Simulation summary

Calculations on the (010) Ti4TaMn surface (space group C2/m) (t_film = 8.9 Å) with optPBE-vdW yield a work function φ of 4.4 eV. Calculations on In3GaTe2Se2 (space group Pm) with r²SCAN+D4+SOC yield an atomic volume of 32 Å^3/atom. With HSE06, we obtain for Nb4AgAu11 (space group Cm) (dopants far apart) (remark: doubtful: it includes the strain energy of another functional's geometry) a defect–defect interaction energy (negative if attractive) of -0.426 eV. Calculations on a neutral Y interstitial in Y8C4Bi (space group C2/m) (26-atom host supercell) with r2SCAN yield an average DOS within approximately ±0.4 eV of the Fermi level of 0.699 states/eV per atom. Calculations on Ba2AuCu (space group R3m) with LDA yield an atomic volume of 34 Å^3/atom. With PET-OMat-S (machine-learned potential), we obtain for a neutral S-site vacancy (site 1 of 3) in TaW3S3Se5 (space group Pm) (24-site supercell, all Δμ = 0 relative to the elemental phases) (remark: doubtful: it includes the strain energy of another functional's geometry) a formation energy E_f of 3.4 eV. With MACE-MPA-0 (machine-learned potential), we obtain for Ba2La2SiGe3 (space group Cm) a formation enthalpy of -0.7 eV/atom. With PBEsol, we obtain for a neutral Fe-site vacancy in UFe2B6 (space group Immm) (27-atom host supercell) an average DOS within approximately ±0.4 eV of the Fermi level of 0.745 states/eV per atom, a total spin magnetic moment of the cell of 0.000 μ_B and a largest atomic spin magnetic moment of 0.000 μ_B. Calculations on the (110) surface of La5Ag4Cu (space group P4/mmm) (7.8 Å film) with r2SCAN yield a surface energy per unit area of 0.8 J/m². Calculations on the (001) MnP-type NiSi surface (space group Pnma) (t_film = 13.8 Å) with PET-OMat-S (machine-learned potential) yield a surface energy per unit area of 1.8 J/m². With r2SCAN, we obtain for neutral Ti on the Nb site in TiNb4C4 (space group I4/m) (36-atom host supercell) an average outward relaxation of the first-neighbor shell around the defect of -0.027 angstrom and a maximum atomic displacement in the host lattice of 0.029 angstrom. Calculations on the (11-20) AgAl6 surface (space group R-3m) (t_film = 5.7 Å) with PBEsol yield a computed VBM–CBM gap of 0.0 eV. Calculations on the (11-20) In3Ga2PSb4 surface (space group R3m) (t_film = 6.6 Å) with HSEsol yield a computed lowest direct band-gap energy E_dir of 0.939 eV. With PET-OMat-S (machine-learned potential), we obtain for PuAl4 (space group Imma) (remark: not the ground state) a Hill-averaged shear modulus G_H of 47.98 GPa, a Young's modulus E in the Hill approximation of 118.2 GPa, a Voigt-Reuss-Hill Poisson ratio ν_VRH of 0.232, an aggregate compressional wave velocity V_P of 4.692 km/s, a transverse wave speed c_T in a polycrystalline solid of 2.771 km/s and a Debye temperature derived from elastic moduli of 344.3 K. With r2SCAN, we obtain for the (10-10) Zr6RuIn surface (space group R-3) (t_film = 9.3 Å) a nearest-neighbor distance averaged over all atoms of 2.748 angstrom, a slab thickness between the outermost nuclei of 8.089 angstrom and a minimum atomic pair distance r_min of 2.590 angstrom. Calculations on Al at the In position in Ca2Zn2In (space group P4/mbm) (substituted fraction x = 1/6) with r2SCAN yield a unit-cell parameter a of 7.619 angstrom, a cell length c of 4.154 angstrom, a mean dopant–neighbour distance over the 4 closest atoms of 2.997 angstrom and a relative change in volume per atom of -0.782 %.